Q: What does r2SCAN meta-GGA give for tetragonal Pd8Te (I4/mmm, No. 139)?
A: The net magnetization is 0.00 μ_B/atom.

Task: estimate the revTPSS result for trigonal Fe2Ga3 (P-3m1, No. 164).
Answer: net magnetization 0.00 μ_B/atom

Task: estimate the optB86b-vdW result for laitakarite (Bi4Se3) (R-3m).
Answer: net magnetization 0.00 μ_B/atom

Task: estimate the r2SCAN meta-GGA result for orthorhombic LiCo5Al6 (Cmmm, No. 65) (remark: the magnetic order is undecided).
Answer: net magnetization 0.06 μ_B/atom

Task: estimate the r²SCAN+rVV10 result for orthorhombic ZrGeTe3 (Pnma, No. 62).
Answer: net magnetization 0.00 μ_B/atom

Q: What does r²SCAN+rVV10 give for CsSmSe2 (R-3m) (remark: 4f moments left out)?
A: The net magnetization is 0.00 μ_B/atom.

Q: What does r2SCAN meta-GGA give for cubic ThB12 (thorium dodecaboride) (Fm-3m, No. 225)?
A: The net magnetization is 0.00 μ_B/atom.

Q: What does r2SCAN meta-GGA give for tetragonal ZrAu (P4/mmm, No. 123)?
A: The net magnetization is 0.00 μ_B/atom.